First-principles data

Task: estimate the N12 result for Ge4TeSeS4 [P1] (remark: doubtful: it relaxed to a cell whose proportions differ from the given one's by over 8%).
Answer: hole effective mass mh* harmonically averaged over directions 1.230 mₑ

Task: estimate the r2SCAN result for NaScGeO4 [I-4] (remark: doubtful).
Answer: hole effective mass mh* harmonically averaged over directions 4.616 mₑ

Q: What does r2SCAN give for BePb2Zn2Te5 [R3m] (remark: doubtful: the gap is so narrow that the bands may be inverted)?
A: The hole effective mass mh* harmonically averaged over directions is 0.346 mₑ.

Q: What does MGGAC give for Ca3SbBrCl2 [P4/mmm]?
A: The hole effective mass mh* harmonically averaged over directions is 0.459 mₑ.

Task: estimate the r2SCAN result for Zn4SSeTe2 [I-42m].
Answer: hole effective mass mh* harmonically averaged over directions 0.269 mₑ and Γ-point frequency of the computational cell's topmost phonon branch 275.4 cm^-1

Task: estimate the LMBJ result for MgIn2Te4 [P-42m].
Answer: hole effective mass mh* harmonically averaged over directions 0.449 mₑ

Task: estimate the vdW-DF3-opt2 result for Ca2MgTe3 [P-3m1].
Answer: hole effective mass mh* harmonically averaged over directions 0.342 mₑ, Voigt–Reuss–Hill shear modulus 26.28 GPa, E_Hill 65.42 GPa, C11 74.87 GPa and C12 24.60 GPa

Q: What does PBEsol+D3(BJ) give for Be2CuGaSe4 [I-42m]?
A: The hole effective mass mh* harmonically averaged over directions is 0.338 mₑ, the Voigt–Reuss–Hill shear modulus is 39.79 GPa, the E_Hill is 102.7 GPa, the C11 is 115.7 GPa and the C12 is 62.45 GPa.

Q: What does GAM give for Rb3ScAl2Sb3H3 [R3] (remark: doubtful)?
A: The hole effective mass mh* harmonically averaged over directions is 1.149 mₑ.

Task: estimate the LDA result for LiTaOsPb [F-43m].
Answer: hole effective mass mh* harmonically averaged over directions 0.470 mₑ

Q: What does r2SCAN+D3(BJ)-ATM give for Ca5Se4Te [I4/m]?
A: The hole effective mass mh* harmonically averaged over directions is 0.416 mₑ.

Task: estimate the AM05 result for CsNaO [P4/nmm] (remark: doubtful).
Answer: hole effective mass mh* harmonically averaged over directions 1.365 mₑ